First-principles data

[r2SCAN] TaBO4 (tantalum borate) [I4_1/a], (100) face: surface energy = 0.74 J/m2
[r²SCAN+rVV10] BaCa4Te5 [C2/m]: formation energy = -1.94 eV/atom